{"compound": "amorphous form of Ga2O3", "system": "O atom (neighbours Ga at 1.84 Å (which has 4 O), Ga at 1.90 Å (5 O), Ga at 1.91 Å (3 O); 3.06 Å from the defect) at an O vacancy (charge 0; the missing O was bonded to 3 Ga; nearest metals Ga at 1.5 Å, Ga at 1.7 Å, Ga at 2.2 Å, Ga at 3.3 Å and Ga at 3.5 Å)", "method": "LAK with a full core hole on r²SCAN geometries", "remark": "such values missed their lab check; a learned potential made the glass", "shift of the onset of the O K-edge absorption (relative to the same atom without the defect) [eV]": -0.53, "shift of the centroid of the O K-edge absorption (relative to the same atom without the defect) [eV]": 0.10}
{"compound": "amorphous In-Ga-Zn oxide (In:Ga:Zn = 4:1:1)", "system": "O atom (neighbours In at 2.03 Å (which has 5 O), In at 2.09 Å (5 O), In at 2.19 Å (6 O); 2.68 Å from the defect) at an O vacancy (charge +2; the missing O was bonded to 3 In and 1 Ga; nearest metals Ga at 2.1 Å, In at 2.5 Å, In at 2.5 Å, In at 2.6 Å and Zn at 2.8 Å)", "method": "r²SCAN with half a core hole", "remark": "such values missed their lab check; a learned potential made the glass", "shift of the onset of the O K-edge absorption (relative to the same atom without the defect) [eV]": -0.62, "shift of the centroid of the O K-edge absorption (relative to the same atom without the defect) [eV]": -0.24}
{"compound": "amorphous In-Ga-Zn-O (In:Ga:Zn = 5:1:3)", "system": "O atom (neighbours Ga at 1.84 Å (which has 4 O), Ga at 1.91 Å (3 O), In at 2.16 Å (6 O); 3.09 Å from the defect) at an O vacancy (charge 0; the missing O was bonded to 2 In, 1 Ga and 1 Zn; nearest metals Ga at 1.7 Å, Zn at 1.7 Å, In at 2.5 Å, In at 3.0 Å and Ga at 3.5 Å)", "method": "r²SCAN with a full core hole", "remark": "such values missed their lab check; a learned potential made the glass", "shift of the onset of the O K-edge absorption (relative to the same atom without the defect) [eV]": -0.20, "shift of the centroid of the O K-edge absorption (relative to the same atom without the defect) [eV]": 0.04}
{"compound": "low-density amorphous structure of InGaZnO4 at 5.53 grams per cubic centimetre", "system": "O atom (neighbours Ga at 1.84 Å (which has 3 O), Zn at 1.95 Å (4 O), In at 2.16 Å (6 O); 3.06 Å from the defect) at an O vacancy (charge 0; the missing O was bonded to 1 In, 2 Ga and 1 Zn; nearest metals Ga at 1.7 Å, Zn at 1.8 Å, In at 2.4 Å, Ga at 2.5 Å and Ga at 3.4 Å)", "method": "LAK with a full core hole on r²SCAN geometries", "remark": "such values missed their lab check; a learned potential made the glass", "shift of the onset of the O K-edge absorption (relative to the same atom without the defect) [eV]": -0.40, "shift of the centroid of the O K-edge absorption (relative to the same atom without the defect) [eV]": 0.31}
{"compound": "amorphous In-Ga-Zn oxide (In:Ga:Zn = 1:3:6)", "system": "O atom (of a hydroxyl; neighbours Zn at 1.94 Å (which has 4 O), Zn at 2.03 Å (5 O), Zn at 2.07 Å (4 O); H at 1.020 Å; 1.02 Å from the defect) at interstitial H (charge +1; as a hydroxyl; nearest metals Zn at 2.2 Å, Zn at 2.4 Å, Zn at 2.4 Å, Ga at 2.6 Å and Zn at 2.8 Å)", "method": "LAK with a full core hole on r²SCAN geometries", "remark": "such values missed their lab check; a learned potential made the glass; includes a lasting rearrangement of the glass", "shift of the onset of the O K-edge absorption (relative to the same atom without the defect) [eV]": 2.16, "shift of the centroid of the O K-edge absorption (relative to the same atom without the defect) [eV]": 1.13}
{"compound": "amorphous InZnO_x (In/Zn = 1/3)", "system": "O atom (neighbours Zn at 1.95 Å (which has 4 O), Zn at 2.00 Å (4 O), Zn at 2.02 Å (4 O), Zn at 2.12 Å (3 O); 3.7 Å from the defect) at an O vacancy (charge 0; the missing O was bonded to 2 In and 2 Zn; nearest metals In at 1.4 Å, Zn at 2.1 Å, In at 2.7 Å, Zn at 3.2 Å and Zn at 3.3 Å)", "method": "LAK with a full core hole on r²SCAN geometries", "remark": "such values missed their lab check; a learned potential made the glass; includes a lasting rearrangement of the glass", "shift of the onset of the O K-edge absorption (relative to the same atom without the defect) [eV]": -0.06, "shift of the centroid of the O K-edge absorption (relative to the same atom without the defect) [eV]": -0.16}
{"compound": "amorphous In-Ga-Zn-O (In:Ga:Zn = 5:1:6)", "system": "O atom (neighbours Zn at 2.00 Å (which has 3 O), In at 2.09 Å (5 O), Zn at 2.17 Å (5 O), Zn at 2.19 Å (4 O); 2.9 Å from the defect) at an O vacancy (charge 0; the missing O was bonded to 2 In and 2 Zn; nearest metals In at 1.6 Å, Zn at 1.8 Å, Zn at 2.1 Å, In at 2.3 Å and Ga at 3.7 Å)", "method": "r²SCAN with half a core hole", "remark": "such values missed their lab check; a learned potential made the glass", "shift of the onset of the O K-edge absorption (relative to the same atom without the defect) [eV]": -0.54, "shift of the centroid of the O K-edge absorption (relative to the same atom without the defect) [eV]": -0.01}
{"compound": "amorphous In-Ga-Zn-O (In:Ga:Zn = 1:2:1)", "system": "O atom (of a hydroxyl; neighbours Zn at 1.99 Å (which has 4 O), Zn at 2.03 Å (4 O), Zn at 2.09 Å (4 O); H at 0.967 Å; 0.97 Å from the defect) at interstitial H (charge +1; as a hydroxyl; nearest metals Zn at 2.5 Å, Zn at 2.5 Å, Zn at 2.5 Å, Ga at 3.2 Å and Ga at 3.2 Å)", "method": "r²SCAN with a full core hole", "remark": "such values missed their lab check; a learned potential made the glass", "shift of the onset of the O K-edge absorption (relative to the same atom without the defect) [eV]": 1.09, "shift of the centroid of the O K-edge absorption (relative to the same atom without the defect) [eV]": 0.59}
{"compound": "amorphous In-Ga-Zn-O (In:Ga:Zn = 1:1:2)", "system": "O atom (neighbours Ga at 1.83 Å (which has 4 O), Zn at 2.16 Å (5 O), Zn at 2.18 Å (5 O), In at 2.19 Å (5 O); 3.35 Å from the defect) at an O vacancy (charge +2; the missing O was bonded to 2 In and 2 Zn; nearest metals Zn at 1.7 Å, In at 2.6 Å, Ga at 3.0 Å, Zn at 3.1 Å and Zn at 3.2 Å)", "method": "r²SCAN with a full core hole", "remark": "such values missed their lab check; a learned potential made the glass; includes a lasting rearrangement of the glass", "shift of the onset of the O K-edge absorption (relative to the same atom without the defect) [eV]": -0.37, "shift of the centroid of the O K-edge absorption (relative to the same atom without the defect) [eV]": 0.11}
{"compound": "amorphous InGaO_x (In/Ga = 1/1)", "system": "O atom (of a hydroxyl; neighbours Ga at 1.92 Å (which has 5 O), In at 2.21 Å (6 O), In at 2.52 Å (6 O); H at 0.969 Å; 0.97 Å from the defect) at interstitial H (charge +1; as a hydroxyl; nearest metals Ga at 2.4 Å, In at 2.6 Å, Ga at 2.9 Å, In at 3.0 Å and In at 3.2 Å)", "method": "r²SCAN with a full core hole", "remark": "such values missed their lab check; a learned potential made the glass", "shift of the onset of the O K-edge absorption (relative to the same atom without the defect) [eV]": 2.25, "shift of the centroid of the O K-edge absorption (relative to the same atom without the defect) [eV]": 1.04}
{"compound": "amorphous In-Zn oxide (In:Zn = 1:1)", "system": "O atom (neighbours Zn at 1.93 Å (which has 4 O), Zn at 1.96 Å (2 O), Zn at 1.97 Å (5 O), In at 2.12 Å (5 O); 3.06 Å from the defect) at an O vacancy (charge 0; the missing O was bonded to 1 In and 3 Zn; nearest metals Zn at 1.4 Å, Zn at 1.8 Å, Zn at 1.9 Å, In at 2.3 Å and Zn at 3.0 Å)", "method": "LAK with a full core hole on r²SCAN geometries", "remark": "such values missed their lab check; a learned potential made the glass", "shift of the onset of the O K-edge absorption (relative to the same atom without the defect) [eV]": -0.12, "shift of the centroid of the O K-edge absorption (relative to the same atom without the defect) [eV]": 0.05}
{"compound": "amorphous In-Ga-Zn-O (In:Ga:Zn = 3:1:1)", "system": "O atom (neighbours Ga at 1.91 Å (which has 5 O), Zn at 1.98 Å (4 O), Zn at 2.06 Å (5 O), In at 2.08 Å (6 O); 3.38 Å from the defect) at an O vacancy (charge 0; the missing O was bonded to 2 In and 1 Zn; nearest metals In at 1.7 Å, Zn at 1.8 Å, In at 1.9 Å, In at 3.3 Å and Zn at 3.3 Å)", "method": "r²SCAN with a full core hole", "remark": "such values missed their lab check; a learned potential made the glass; it may ionize in a larger cell; includes a lasting rearrangement of the glass", "shift of the onset of the O K-edge absorption (relative to the same atom without the defect) [eV]": -0.11, "shift of the centroid of the O K-edge absorption (relative to the same atom without the defect) [eV]": 0.29}
{"compound": "amorphous In-Ga-Zn-O (In:Ga:Zn = 3:1:2)", "system": "O atom (of a hydroxyl; neighbours In at 2.13 Å (which has 5 O), In at 2.16 Å (6 O); H at 0.973 Å; 0.97 Å from the defect) at interstitial H (charge +1; as a hydroxyl; nearest metals In at 2.6 Å, In at 2.7 Å, Ga at 2.9 Å, In at 3.0 Å and Ga at 3.1 Å)", "method": "r²SCAN with half a core hole", "remark": "such values missed their lab check; a learned potential made the glass", "shift of the onset of the O K-edge absorption (relative to the same atom without the defect) [eV]": 2.29, "shift of the centroid of the O K-edge absorption (relative to the same atom without the defect) [eV]": 1.24}
{"compound": "amorphous In-Ga-Zn-O (In:Ga:Zn = 2:1:1)", "system": "O atom (neighbours Ga at 1.84 Å (which has 3 O), In at 2.13 Å (6 O), In at 2.15 Å (6 O); 3.07 Å from the defect) at an O vacancy (charge 0; the missing O was bonded to 1 In, 1 Ga and 1 Zn; nearest metals Zn at 1.5 Å, Ga at 1.7 Å, In at 2.1 Å, Ga at 2.9 Å and Zn at 3.5 Å)", "method": "r²SCAN with a full core hole", "remark": "such values missed their lab check; a learned potential made the glass", "shift of the onset of the O K-edge absorption (relative to the same atom without the defect) [eV]": -0.42, "shift of the centroid of the O K-edge absorption (relative to the same atom without the defect) [eV]": 0.13}
{"compound": "amorphous In-Ga-Zn oxide (In:Ga:Zn = 4:2:3)", "system": "O atom (neighbours Zn at 2.02 Å (which has 4 O), Zn at 2.05 Å (4 O), Zn at 2.11 Å (4 O), In at 2.13 Å (5 O); 2.62 Å from the defect) at an O vacancy (charge 0; the missing O was bonded to 2 In, 1 Ga and 1 Zn; nearest metals In at 1.7 Å, Zn at 1.9 Å, In at 2.5 Å, Ga at 2.6 Å and Zn at 3.5 Å)", "method": "LAK with a full core hole on r²SCAN geometries", "remark": "such values missed their lab check; a learned potential made the glass; it may ionize in a larger cell", "shift of the onset of the O K-edge absorption (relative to the same atom without the defect) [eV]": -0.16, "shift of the centroid of the O K-edge absorption (relative to the same atom without the defect) [eV]": -0.20}
{"compound": "amorphous In-Ga-Zn-O (In:Ga:Zn = 10:1:1)", "system": "O atom (neighbours In at 2.15 Å (which has 6 O), In at 2.22 Å (6 O), In at 2.26 Å (6 O), In at 2.34 Å (5 O); 3.87 Å from the defect) at an O vacancy (charge +2; the missing O was bonded to 3 In and 1 Zn; nearest metals In at 2.5 Å, In at 2.5 Å, In at 2.6 Å, Zn at 2.7 Å and In at 3.3 Å)", "method": "LAK with a full core hole on r²SCAN geometries", "remark": "such values missed their lab check; a learned potential made the glass", "shift of the onset of the O K-edge absorption (relative to the same atom without the defect) [eV]": 0.03, "shift of the centroid of the O K-edge absorption (relative to the same atom without the defect) [eV]": -0.01}
{"compound": "amorphous In-Ga-Zn-O (In:Ga:Zn = 1:3:2)", "system": "O atom (neighbours Ga at 1.87 Å (which has 5 O), Ga at 1.90 Å (4 O), Zn at 1.98 Å (4 O); 3.96 Å from the defect) at an O vacancy (charge +2; the missing O was bonded to 1 In, 1 Ga and 1 Zn; nearest metals In at 2.2 Å, Ga at 2.5 Å, Zn at 2.7 Å, Zn at 3.0 Å and Ga at 3.8 Å)", "method": "r²SCAN with a full core hole", "remark": "such values missed their lab check; a learned potential made the glass; includes a lasting rearrangement of the glass", "shift of the onset of the O K-edge absorption (relative to the same atom without the defect) [eV]": 0.45, "shift of the centroid of the O K-edge absorption (relative to the same atom without the defect) [eV]": -0.02}
{"compound": "amorphous In-Ga-Zn oxide (In:Ga:Zn = 1:1:4)", "system": "O atom (of those within 4 Å) whose 1s level changes most at an O vacancy (charge 0)", "method": "r²SCAN with a full core hole", "remark": "such values missed their lab check; a learned potential made the glass; some sites may ionize in a larger cell; some sites include a lasting rearrangement of the glass", "shift of the onset of the O K-edge absorption (relative to the same atom without the defect, mean over 16 sites) [eV]": -0.25, "shift of the onset of the O K-edge absorption (relative to the same atom without the defect, lowest of 16 sites) [eV]": -0.70, "shift of the onset of the O K-edge absorption (relative to the same atom without the defect, highest of 16 sites) [eV]": 0.30, "scatter (1σ) of the shift of the onset of the O K-edge absorption (over 16 sites) [eV]": 0.28, "shift of the onset of the O K-edge absorption (relative to the same atom without the defect, mean over the 4 sites where it's bonded to 1 Ga and 3 Zn) [eV]": -0.12, "shift of the onset of the O K-edge absorption (relative to the same atom without the defect, mean over the 4 sites where it's bonded to 4 Zn) [eV]": -0.34}
{"compound": "amorphous form of In2O3", "system": "O atom (neighbours In at 2.10 Å (which has 5 O), In at 2.17 Å (5 O), In at 2.27 Å (5 O), In at 2.39 Å (6 O); 2.72 Å from the defect) at an O vacancy (charge 0; the missing O was bonded to 4 In; nearest metals In at 2.0 Å, In at 2.0 Å, In at 2.4 Å, In at 2.7 Å and In at 4.0 Å)", "method": "LAK with a full core hole on r²SCAN geometries", "remark": "such values missed their lab check; a learned potential made the glass; it may ionize in a larger cell", "shift of the onset of the O K-edge absorption (relative to the same atom without the defect) [eV]": -0.16, "shift of the centroid of the O K-edge absorption (relative to the same atom without the defect) [eV]": -0.24}